CaSc4Pd5 (P4/mmm) / r2SCAN+D3(BJ)-ATM / volume per atom 18.4 Å³/atom